Crystal  Symmetry  Case  Theory  Result  expt.
TiSnPtTe6  Cm  -  r²SCAN+rVV10  density 7.105 g/cm³; mean distance to the nearest neighbour 2.755 Å; lattice constant a 15.10 Å; lattice constant b 3.998 Å; lattice constant c 9.093 Å; β of the conventional cell 106.3 °  -
Zr2Rh4NiIr  Cmmm  -  r2SCAN  density 11.75 g/cm³; mean distance to the nearest neighbour 2.742 Å; lattice constant a 7.711 Å; lattice constant b 7.880 Å; lattice constant c 3.931 Å; mean distance from the Ir site to its 12 nearest neighbours 2.771 Å  -
BaLi4Sb2  R-3m  -  PBEsol  density 4.022 g/cm³; mean distance to the nearest neighbour 2.888 Å; lattice constant a 4.739 Å; lattice constant c 26.03 Å; mean distance from the Li site to its first shell of neighbours 2.910 Å  -
copper cadmium tin selenide (Cu2CdSnSe4)  Fmm2  -  r2SCAN  density 5.691 g/cm³; mean distance to the nearest neighbour 2.472 Å  Cu2CdSnSe4 (stannite, I-42m): density = 5.77 g/cm³ (298 K)
VSiC2  R3m  -  r2SCAN  density 3.916 g/cm³; mean distance to the nearest neighbour 1.905 Å; lattice constant a 3.096 Å; lattice constant c 15.80 Å; mean distance from the V site to its 4 nearest neighbours 1.958 Å  -
LaNiO2  R-3m  -  PBEsol  density 5.447 g/cm³; mean distance to the nearest neighbour 1.923 Å; lattice constant a 3.868 Å; lattice constant c 16.20 Å; mean distance from the La site to its 6 nearest neighbours 2.425 Å  -
La3AlO6  R-3  at 9 GPa  r2SCAN  density 6.748 g/cm³; mean distance to the nearest neighbour 2.038 Å; mean distance from the La site to its 6 nearest neighbours 2.431 Å  -
BaGd2S3  C2/m  -  PBEsol  density 6.352 g/cm³; mean distance to the nearest neighbour 2.834 Å; lattice constant a 6.976 Å; lattice constant b 4.015 Å; lattice constant c 10.23 Å; β of the conventional cell 90.06 °  -
Sb2AsTe2  C2/m  -  r²SCAN+D3(BJ)  density 6.273 g/cm³; mean distance to the nearest neighbour 2.722 Å; lattice constant a 11.81 Å; lattice constant b 4.173 Å; lattice constant c 13.57 Å; β of the conventional cell 114.7 °  -
Dy2CuO4  I4/mmm  -  PBEsol  density 8.960 g/cm³; mean distance to the nearest neighbour 2.100 Å; lattice constant a 3.832 Å; lattice constant c 11.43 Å; mean distance from the Dy site to its 4 nearest neighbours 2.238 Å  -
Zr4LiC2Bi  P-6m2  -  r2SCAN  density 6.569 g/cm³; mean distance to the nearest neighbour 2.548 Å; lattice constant a 3.388 Å; lattice constant c 15.38 Å; mean distance from the Li site to its 6 nearest neighbours 3.388 Å  -
GeSi6C3  R3m  -  r²SCAN+rVV10  density 3.253 g/cm³; mean distance to the nearest neighbour 1.985 Å; lattice constant a 3.112 Å; lattice constant c 50.61 Å; mean distance from the Ge site to its first shell of neighbours 2.149 Å  -